We ran LAK with a full core hole on r2SCAN geometries on an O atom (neighbours Ga at 1.86 Å (which has 4 O), Ga at 1.86 Å (4 O), Ga at 1.97 Å (4 O); 2.4 Å from the defect) at an O vacancy (charge 0; the missing O was bonded to 3 Ga; nearest metals Ga at 1.4 Å, Ga at 1.6 Å, Ga at 2.0 Å, Ga at 2.8 Å and Zn at 3.1 Å) in amorphous oxide of Ga and Zn in the atomic ratio 5:1 (1 eV line broadening, absolute energy scale set by the measured peak of ZnO) (remark: such values missed their lab check; a learned potential made the glass) and found that its leading-edge position of the O K-edge XAS at σ_abs = 0.25 Mb is 532.53 eV, its centroid energy of the O K-edge absorption spectrum between 528 and 548 eV is 538.65 eV, its oxygen K-edge absorption peak energy (1st of 3 peaks) is 534.2 eV, its O K-edge NEXAFS peak energy (2nd peak out of 3) is 536.7 eV and its O K-edge absorption peak energy (3rd of 3 peaks) is 543.3 eV.

We ran r2SCAN with a full core hole on an O atom (neighbours Ga at 1.84 Å (which has 4 O), In at 2.09 Å (4 O), In at 2.14 Å (5 O); 2.75 Å from the defect) at an O vacancy (charge +2; the missing O was bonded to 2 In and 1 Ga; nearest metals In at 2.1 Å, In at 2.3 Å, Ga at 2.7 Å, Ga at 3.3 Å and Ga at 3.9 Å) in amorphous InGaZnO4 of low density (4.75 g/cm³) (1 eV broadening, energy scale calibrated to ZnO's measured peak) (remark: such values missed their lab check; a learned potential made the glass) and found that its leading-edge position of the O K-edge XAS at σ_abs = 0.25 Mb is 531.54 eV, its centroid energy of the O K-edge absorption spectrum between 528 and 548 eV is 538.38 eV, its oxygen K-edge absorption peak energy (1st of 3 peaks) is 533.7 eV, its O K-edge NEXAFS peak energy (2nd peak out of 3) is 537.5 eV and its O K-edge absorption peak energy (3rd of 3 peaks) is 547.4 eV.